- ordered GaAl2O5 (Pnnm), holes in the valence band: r²SCAN with spin–orbit coupling (remark: The holes are so heavy that they may hop rather than move in bands, which the calculation assumes) Seebeck coefficient at 300 K (doping 1e+18 per cm³) 716 μV/K, Seebeck coefficient at 300 K (doping 1e+19 per cm³) 518 μV/K, Seebeck coefficient at 300 K (doping 1e+20 per cm³) 323 μV/K, Seebeck coefficient at 300 K (doping 1e+21 per cm³) 145 μV/K
- X1-Y2SiO5, negative charge carriers (e⁻): r²SCAN with spin–orbit coupling Seebeck coefficient at 300 K (doping 1e+18 per cm³) -544 μV/K, Seebeck coefficient at 300 K (doping 1e+19 per cm³) -349 μV/K, Seebeck coefficient at 300 K (doping 1e+20 per cm³) -174 μV/K, Seebeck coefficient at 300 K (doping 1e+21 per cm³) -70 μV/K
- γ-Y2Si2O7, holes in the valence band: HSE06 with spin–orbit coupling Seebeck coefficient at 300 K (doping 1e+18 per cm³) 649 μV/K, Seebeck coefficient at 300 K (doping 1e+19 per cm³) 452 μV/K, Seebeck coefficient at 300 K (doping 1e+20 per cm³) 264 μV/K, Seebeck coefficient at 300 K (doping 1e+21 per cm³) 121 μV/K
- NiSi64 (P-43m), holes in the valence band: r²SCAN with spin–orbit coupling (remark: The undoped crystal's own electrons and holes change the coefficient by 10 μV/K or more up to 10¹⁸ per cm³ at 600 K and up to 10¹⁹ at 900 K, and the second set's often at heavier doping and lower temperature too. Those values, of which some even have their sign reversed, hang on the gap, and on giving electrons and holes the same relaxation time. HSE06 gives these bands a gap of 0.98 eV) Seebeck coefficient at 300 K (doping 1e+18 per cm³) 588 μV/K, Seebeck coefficient at 300 K (doping 1e+19 per cm³) 390 μV/K, Seebeck coefficient at 300 K (doping 1e+20 per cm³) 196 μV/K, Seebeck coefficient at 300 K (doping 1e+21 per cm³) 1 μV/K
- ordered BeTe0.6Se0.4 (I-4m2), negative charge carriers (e⁻): HSE06 with spin–orbit coupling Seebeck coefficient at 300 K (doping 1e+18 per cm³) -434 μV/K, Seebeck coefficient at 300 K (doping 1e+19 per cm³) -242 μV/K, Seebeck coefficient at 300 K (doping 1e+20 per cm³) -98 μV/K, Seebeck coefficient at 300 K (doping 1e+21 per cm³) -29 μV/K
- Cu2MgSe2 (R-3m), negative charge carriers (e⁻): HSE06 with spin–orbit coupling Seebeck coefficient at 300 K (doping 1e+18 per cm³) -221 μV/K, Seebeck coefficient at 300 K (doping 1e+19 per cm³) -75 μV/K
- YSc2N3 (P-3m1), electrons: HSE06 with spin–orbit coupling Seebeck coefficient at 300 K (doping 1e+18 per cm³) -449 μV/K, Seebeck coefficient at 300 K (doping 1e+19 per cm³) -255 μV/K, Seebeck coefficient at 300 K (doping 1e+20 per cm³) -94 μV/K, Seebeck coefficient at 300 K (doping 1e+21 per cm³) -23 μV/K
- Sr3W2O9 (R-3c), negative charge carriers (e⁻): HSE06 with spin–orbit coupling (remark: The electrons are so heavy that they may hop rather than move in bands, which the calculation assumes) Seebeck coefficient at 300 K (doping 1e+18 per cm³) -754 μV/K, Seebeck coefficient at 300 K (doping 1e+19 per cm³) -556 μV/K, Seebeck coefficient at 300 K (doping 1e+20 per cm³) -357 μV/K, Seebeck coefficient at 300 K (doping 1e+21 per cm³) -155 μV/K
- ordered Hf0.5Zr0.5O2 (I41/a), negative charge carriers (e⁻): r²SCAN with spin–orbit coupling Seebeck coefficient at 300 K (doping 1e+18 per cm³) -501 μV/K, Seebeck coefficient at 300 K (doping 1e+19 per cm³) -306 μV/K, Seebeck coefficient at 300 K (doping 1e+20 per cm³) -134 μV/K, Seebeck coefficient at 300 K (doping 1e+21 per cm³) -92 μV/K
- Sb(SeO3)F (P21/m), holes in the valence band: HSE06 with spin–orbit coupling Seebeck coefficient at 300 K (doping 1e+18 per cm³) 630 μV/K, Seebeck coefficient at 300 K (doping 1e+19 per cm³) 433 μV/K, Seebeck coefficient at 300 K (doping 1e+20 per cm³) 244 μV/K, Seebeck coefficient at 300 K (doping 1e+21 per cm³) 110 μV/K
- BaCdAsF (P4/nmm), holes in the valence band: HSE06 with spin–orbit coupling Seebeck coefficient at 300 K (doping 1e+18 per cm³) 486 μV/K, Seebeck coefficient at 300 K (doping 1e+19 per cm³) 290 μV/K, Seebeck coefficient at 300 K (doping 1e+20 per cm³) 120 μV/K, Seebeck coefficient at 300 K (doping 1e+21 per cm³) 45 μV/K
- SrAlSi5O2N7 (P1), holes: HSE06 with spin–orbit coupling Seebeck coefficient at 300 K (doping 1e+18 per cm³) 598 μV/K, Seebeck coefficient at 300 K (doping 1e+19 per cm³) 401 μV/K, Seebeck coefficient at 300 K (doping 1e+20 per cm³) 211 μV/K, Seebeck coefficient at 300 K (doping 1e+21 per cm³) 69 μV/K
- Ba2LaAg5Se6 (C2/m), electrons: HSE06 with spin–orbit coupling Seebeck coefficient at 300 K (doping 1e+18 per cm³) -488 μV/K, Seebeck coefficient at 300 K (doping 1e+19 per cm³) -292 μV/K, Seebeck coefficient at 300 K (doping 1e+20 per cm³) -108 μV/K, Seebeck coefficient at 300 K (doping 1e+21 per cm³) -19 μV/K
- cubic double perovskite Sr2MgTeO6 (Fm-3m), negative charge carriers (e⁻): r²SCAN with spin–orbit coupling Seebeck coefficient at 300 K (doping 1e+18 per cm³) -376 μV/K, Seebeck coefficient at 300 K (doping 1e+19 per cm³) -188 μV/K, Seebeck coefficient at 300 K (doping 1e+20 per cm³) -56 μV/K
- ZnSb2F8 (C2/m), negative charge carriers (e⁻): r²SCAN with spin–orbit coupling Seebeck coefficient at 300 K (doping 1e+18 per cm³) -605 μV/K, Seebeck coefficient at 300 K (doping 1e+19 per cm³) -408 μV/K, Seebeck coefficient at 300 K (doping 1e+20 per cm³) -220 μV/K, Seebeck coefficient at 300 K (doping 1e+21 per cm³) -88 μV/K
- Ba2MgO3 (C2/c), negative charge carriers (e⁻): r²SCAN with spin–orbit coupling Seebeck coefficient at 300 K (doping 1e+18 per cm³) -610 μV/K, Seebeck coefficient at 300 K (doping 1e+19 per cm³) -413 μV/K, Seebeck coefficient at 300 K (doping 1e+20 per cm³) -221 μV/K, Seebeck coefficient at 300 K (doping 1e+21 per cm³) -62 μV/K
- ordered GaSb0.125As0.875 (F-43m), negative charge carriers (e⁻): r²SCAN with spin–orbit coupling (remark: The undoped crystal's own electrons and holes change the coefficient by 10 μV/K or more up to 10¹⁸ per cm³ at 900 K, and the second set's often at heavier doping and lower temperature too. Those values hang on the gap, and on giving electrons and holes the same relaxation time. r2SCAN usually makes a gap too narrow. HSE06 gives these bands a gap of 0.83 eV) Seebeck coefficient at 300 K (doping 1e+18 per cm³) -123 μV/K, Seebeck coefficient at 300 K (doping 1e+19 per cm³) -41 μV/K
- 6H-BaTiO3, negative charge carriers (e⁻): HSE06 with spin–orbit coupling Seebeck coefficient at 300 K (doping 1e+18 per cm³) -443 μV/K, Seebeck coefficient at 300 K (doping 1e+19 per cm³) -250 μV/K, Seebeck coefficient at 300 K (doping 1e+20 per cm³) -88 μV/K, Seebeck coefficient at 300 K (doping 1e+21 per cm³) -62 μV/K
- SrPdTeO6 (P312), negative charge carriers (e⁻): r²SCAN with spin–orbit coupling Seebeck coefficient at 300 K (doping 1e+18 per cm³) -692 μV/K, Seebeck coefficient at 300 K (doping 1e+19 per cm³) -494 μV/K, Seebeck coefficient at 300 K (doping 1e+20 per cm³) -300 μV/K, Seebeck coefficient at 300 K (doping 1e+21 per cm³) -130 μV/K
- Al(SO4)(OH) (C2/c), negative charge carriers (e⁻): r²SCAN with spin–orbit coupling Seebeck coefficient at 300 K (doping 1e+18 per cm³) -402 μV/K, Seebeck coefficient at 300 K (doping 1e+19 per cm³) -212 μV/K, Seebeck coefficient at 300 K (doping 1e+20 per cm³) -68 μV/K
- PbAs2O6 (P-31m), negative charge carriers (e⁻): r²SCAN with spin–orbit coupling Seebeck coefficient at 300 K (doping 1e+18 per cm³) -366 μV/K, Seebeck coefficient at 300 K (doping 1e+19 per cm³) -180 μV/K, Seebeck coefficient at 300 K (doping 1e+20 per cm³) -53 μV/K
- ZnAl2O4 spinel (Fd-3m), electrons: r²SCAN with spin–orbit coupling Seebeck coefficient at 300 K (doping 1e+18 per cm³) -367 μV/K, Seebeck coefficient at 300 K (doping 1e+19 per cm³) -180 μV/K, Seebeck coefficient at 300 K (doping 1e+20 per cm³) -53 μV/K
- Mg2SnO4 (Pbam), negative charge carriers (e⁻): r²SCAN with spin–orbit coupling Seebeck coefficient at 300 K (doping 1e+18 per cm³) -352 μV/K, Seebeck coefficient at 300 K (doping 1e+19 per cm³) -167 μV/K, Seebeck coefficient at 300 K (doping 1e+20 per cm³) -47 μV/K
- ordered In0.25Al0.75Sb (P-43m), holes in the valence band: HSE06 with spin–orbit coupling Seebeck coefficient at 300 K (doping 1e+18 per cm³) 435 μV/K, Seebeck coefficient at 300 K (doping 1e+19 per cm³) 242 μV/K, Seebeck coefficient at 300 K (doping 1e+20 per cm³) 88 μV/K, Seebeck coefficient at 300 K (doping 1e+21 per cm³) 27 μV/K